DFT results

NiAu4 (I4/m) by PBEsol+DMFT → largest long-lived d-shell local moment in the paramagnetic state 0.462 μB, largest instantaneous d-electron local moment 1.010 μB, quasiparticle mass enhancement 2.188